Computed values

LiSi$_2$ in P$\bar{3}$m1, no. 164 was studied in PBE, where its lowest optical phonon frequency at Γ (imaginary shown as negative) equals 170.1 1/cm.
As$_3$InO$_4$Se$_2$ in Amm2, no. 38 was studied in MACE-MPA-0 (machine-learned potential) (remark: without LO-TO splitting), where its maximum zone-center phonon frequency (no LO-TO splitting) equals 562 1/cm.
Within SevenNet-0 (machine-learned potential), La$_2$MoN$_2$O$_2$ in P$\bar{6}$m2, no. 187 (at 3 GPa) (remark: doubtful: it relaxed to a cell whose proportions differ from the given one's by over 8%) is found to have a volume of 16.2 Å³ per atom.
Within LDA, AgCu in P3m1, no. 156 (-0.75% biaxial strain in the (11-20) plane) is found to have a DOS near E$_F$ (about ±0.2 eV) of 0.271 states/eV per atom, a mean Fermi speed of 11.55 10⁵ m/s and a mean in-plane stress (negative in compression) of -1.250 GPa.
A sheet of VSnSe4 (-1% uniaxial strain along a shortest lattice vector) was studied in PBE, where its calculated E$_{gap}$ equals 0.00 eV.
MoSTe in F$\bar{4}$3m, no. 216 was studied in WC, where its volume equals 21.9 Å³ per atom.
HfB in Fm$\bar{3}$m, no. 225 (on the lattice of HfC) was studied in PBE (remark: without LO-TO splitting), where its maximum zone-center phonon frequency (no LO-TO splitting) equals 538 1/cm.
Within rev-vdW-DF2, SnGe3S4 in Pm is found to have a volume of 21.9 Å³ per atom.